Calculated properties

Formula, Symmetry, Case, Theory, Remark, Result
the aqueous cleavage of the B-O bond of B(OH)2-OSi(OH)3 (a cluster model of borosilicate glass) by acid hydrolysis with H3O⁺, -, "3 further explicit waters, etchant at 1 mol/L, associative path", LC-ωPBE-D3(BJ)/SMD//B3LYP-D4, "this method missed its lab check; probably too high, as the hydronium must stay beside the bond", "Gibbs energy of the reactant complex relative to the separated reactants (25 °C) 36.0 kJ/mol; Gibbs energy of the first transition state relative to the separated reactants (B-O forms, 25 °C) 62.8 kJ/mol; Gibbs energy of the first intermediate relative to the separated reactants (adduct, 25 °C) 53.8 kJ/mol; Gibbs energy of the second intermediate relative to the separated reactants (adduct, 25 °C) 62.2 kJ/mol; Gibbs energy of the third transition state relative to the separated reactants (B-O breaks and H transfer, 25 °C) 78.1 kJ/mol; Gibbs energy of the product complex relative to the separated reactants (25 °C) 39.5 kJ/mol"
hydrogenated amorphous silicon carbide (SiC:H) with 42% H (modelled as Si40C44H60), -, "reaction Si-C + HF → Si-F + H-C of one molecule with one Si-C bond, at one 1.91 Å bond picked for a low product, with the attacked Si bonded to 1 H and 3 C, and the leaving C to 1 H and 3 Si at angles of 101°, 103° and 131° to the bond, with the molecule beside it, before it reacts", r2SCAN+rVV10, the glass is a bond-switching model, Bader charge of the attacked Si 2.72 e; Bader charge of the leaving C -2.02 e; Bader charge of the molecule's F -0.78 e; Bader charge of the transferred H 0.71 e
β-Si3N4, P63/m, "Ge on Si's site next to a vacancy of Si, charge -1, spin 1/2, about C1 symmetry, nucleus: N with 2 Si at 1.69 Å, with the most spin", DD-PBE0 on HSE06 geometries, -, isotropic ¹⁴N hyperfine coupling a 32.7 MHz; axial ¹⁴N hyperfine coupling b (A∥ = a + 2b) 36.9 MHz; quadrupole coupling eQVzz/h of ¹⁴N 5.49 MHz; net spin on the atom (in its Voronoi cell) 0.797 electrons
HF2⁻-mediated Si–O bond scission in the SiO2 model cluster Si(OH)F2-OSiH3 in water, -, "plus 6 explicit H2O, etchant conc. 1 M, proceeding associatively on a path other than the lowest found", r2SCAN-D4/SMD//B3LYP-D4, this method missed its lab check, Gibbs energy barrier at 25 °C (largest rise from the reactants or any minimum reached first) 28.2 kJ/mol
bilayer of GaSe-type Ga2SSe (Se-Ga-Ga-S from the bottom) on H-MoTe2 in AbA BaaB stacking, -, "stacking written from the bottom layer up, anion sites capitalized, lattice mismatch fully accommodated by strain", HSE06-D3(BJ) on r2SCAN+rVV10 geometries, not checked against measurements, electrostatic potential step (vacuum above minus below) -169.4 mV
gaseous MoH2Cl4⁻, -, "doublet, rearranged, anion of: tetrachlorodihydridomolybdenum", ωB97X-D3(BJ), -, Hirshfeld charge on the Mo atom 0.39 e; Hirshfeld charge on each H atom 0.00 e; least positive Hirshfeld charge on one Cl atom -0.41 e; most positive Hirshfeld charge on one Cl atom -0.32 e; Hirshfeld spin population on the Mo atom 0.82; Hirshfeld spin population on each H atom 0.01
bare MgO(100) surface, -, "surface Mg atom (bonded to 5 O; 2.2 Å below the adsorbate-free surface's top heavy atom) beside intact adsorbed TiCl4, 0.71 nm⁻² coverage", r2SCAN ΔSCF on r2SCAN+rVV10 geometries, "its lab check passed, but had no case like this; a bond of the surface opens", core-level Mg 2p3/2 binding-energy shift (relative to the substrate's own line) 0.48 eV; initial-state part of the Mg 2p3/2 shift (relative to the substrate's own line) 0.50 eV; final-state (screening) part of the Mg 2p3/2 shift (relative to the substrate's own line) -0.02 eV
"Ge(100)-(2×1):H,OH (one of each per dimer, OH at the same end of every dimer in a row)", -, "band of the Ge-O stretch of O bonded to Ge and Hf (mixed with the Hf-O stretch of O bonded to Ge and Hf; one mode per cell) at the reacting site after the step O-H* + Hf(NEtMe)4 → O-Hf(NEtMe)3* + HNEtMe, simulation cell of 1.3 nm²", rev-vdW-DF2, not checked against measurements; the product may have lower forms, "infrared intensity (per cell, field normal to the surface) 190 km/mol"
BN, F-43m, "vacancy of B, charge 0, spin 3/2, about Td symmetry, nucleus: N with 4 B at 1.56 to 1.58 Å, 2.45 Å from the atom with the most spin, mean of 12 alike", HSE06, -, principal ¹⁴N hyperfine value (smallest in size) 1.41 MHz; principal ¹⁴N hyperfine value (middle in size) 1.42 MHz; principal ¹⁴N hyperfine value (largest in size) 3.92 MHz; core-polarization part of the isotropic ¹⁴N hyperfine coupling -0.74 MHz
a-In-Ga-O (cation ratio In:Ga = 3:1), -, "O atom (bonded to 3 In; to 4 In without the defect; 2.85 Å from the defect) at an O vacancy (charge +2; the missing O was bonded to 4 In; nearest metals In at 2.4 Å, In at 2.5 Å, In at 2.6 Å, In at 3.1 Å and In at 3.2 Å)", r2SCAN, such values missed their lab check; a learned potential made the glass; includes a lasting rearrangement of the glass, quadrupole coupling C_Q of ¹⁷O 5.48 MHz; field-gradient asymmetry η 0.17
O vacancy that has trapped two H in amorphous In–Ga–Zn oxide of composition In:Ga:Zn = 2:3:1, -, "per-site values, averaged", r2SCAN, a learned potential made the glass; not checked against measurements; in r2SCAN it would probably ionise first at some sites, "lowest single-hop barrier (charge 0, H moves among the metals) 0.98 eV"
reaction Ru(cod)(CO)3(g) + 2 chd(g) → Ru(s) + 10/3 C6H6(g) + 3 CO(g) + 4 H2(g), -, "chd: 1,3-cyclohexadiene, cod: 1,5-cyclooctadiene", r2SCAN+rVV10//rev-vdW-DF2, "this method missed its lab check, putting depositions too far uphill", electronic reaction energy 2.99 eV; reaction free energy with each gas at 1 bar (200 °C) -2.72 eV; reaction free energy with each gas at 1 bar (300 °C) -3.69 eV; reaction free energy with each gas at 1 bar (400 °C) -4.67 eV
an O vacancy in amorphous In-Ga-Zn oxide (In:Ga:Zn = 4:2:3), -, "168-atom sample no. 2, Fermi level at the conduction band minimum, against ½O2", HSE06 (relaxed in HSE06), a learned potential made the glass; not checked against measurements, lowest formation energy plus long-range migration barrier (charge +2) 3.12 eV
gas-phase reaction NH3 + Si(OH)(OSiH3)3 → H2O + Si(NH2)(OSiH3)3, -, second reactant: a molecular model of a lone silanol; surface modeled: silica, r2SCAN-D4//ωB97X-D3(BJ), not checked against measurements, "activation enthalpy at 298 K (from separated reactants, singlet path) 121.9 kJ/mol"
platinum (Pt), Fm-3m, "slip by 1/6[11-2] on the (111) plane, εzz = +3% (z ∥ plane normal), enthalpy at the corresponding fixed σzz", PBEsol on r2SCAN geometries, not checked against measurements, fault energy after the whole slip (relaxed only along the normal) 250 mJ/m²
amorphous SiO2 with 4.1 Si-CH3 per nm², -, "Cl atom (bonded to Si of the surface) of reacted ZrCl4 (split into Cl3Zr (on O) and Cl (on Si)), coverage 0.69 per nm²", HSE06 ΔSCF on r2SCAN+rVV10 geometries, "not checked against measurements; one small patch, and a learned potential made the glass; other products may be lower", core-level Cl 2p3/2 binding-energy shift (relative to Cl bonded to Zr in gaseous ZrCl4) -1.34 eV